Computed values

r2SCAN predicts that HfMo2O8 (hafnium molybdate) [P4/nnc] has a density of 5.06 g/cm^3, a decomposition energy ΔE_d (compound minus competing phases) of 21 meV per atom and an E_coh per atom of 6.20 eV/atom.